Calculated properties

Calculations on a neutral silicon monovacancy (site 3 of 4) in C₂Ge₃Si₄Sn [Cm, no. 8] (30-atom supercell) with GFN1-xTB (tight binding) yield an electronic density of states near the Fermi level (within about 0.4 eV) of 0.267 states/eV per atom.

With r2SCAN, we obtain for a vanadium-on-titanium substitution (next to 3 S and 3 Se) in S₂SeTi₃ [P6̄m2, no. 187] (with 16.7% vanadium) an electronic density of states near the Fermi level (within about 0.4 eV) of 0.446 states/eV per atom.

With PW91, we obtain for C₆Mo₃Ta₂Zr [P2/m, no. 10] an electronic density of states near the Fermi level (within about 0.4 eV) of 0.418 states/eV per atom.

Calculations on neutral rhenium on the sodium site (next to 4 As, 4 Na, 1 P and 4 Re) in AsNa₂PRe₂ [P4mm, no. 99] ((001)-oriented, in-plane biaxial strain of +3%, supercell size 24 atoms) with PBE yield an electronic density of states near the Fermi level (within about 0.4 eV) of 0.589 states/eV per atom.

With PBEsol, we obtain for AlCu [Pm3̄m, no. 221] an electronic density of states near the Fermi level (within about 0.4 eV) of 0.319 states/eV per atom.

With WC, we obtain for neutral silicon on the cobalt site in fluorite-type CoSi₂ [Fm3̄m, no. 225] (24-atom supercell) an electronic density of states near the Fermi level (within about 0.4 eV) of 0.256 states/eV per atom.

With PBE, we obtain for a neutral Hf interstitial in Hf3Ge2 [P4/mbm] (40-atom cell) an electronic density of states near the Fermi level (within about 0.4 eV) of 0.520 states/eV per atom.

Calculations on the (010) surface of MnP-type PtSi (5.4-Å-thick slab) with optB88-vdW yield an electronic density of states near the Fermi level (within about 0.4 eV) of 0.423 states/eV per atom.

With r2SCAN, we obtain for a neutral N vacancy in SrN2 [I4/mmm] (24-atom cell) an electronic density of states near the Fermi level (within about 0.4 eV) of 0.520 states/eV per atom.

With PBEsol, we obtain for a neutral boron self-interstitial in B₂Mn [P6/mmm, no. 191] (24-atom supercell) an electronic density of states near the Fermi level (within about 0.4 eV) of 0.370 states/eV per atom, a spin polarization near the Fermi level of 4.30 %, a net spin magnetisation per cell of 0.990 μ_B and a largest atomic spin magnetic moment of 1.902 μ_B.

Calculations on AgAlCo₄Ta₂ [Cmmm, no. 65] with PBEsol yield an electronic density of states near the Fermi level (within about 0.4 eV) of 0.846 states/eV per atom and a largest atomic spin magnetic moment of 0.007 μ_B.

With PBE, we obtain for CuIr2S4 [I41/amd] (remark: doubtful) an electronic density of states near the Fermi level (within about 0.4 eV) of 0.508 states/eV per atom.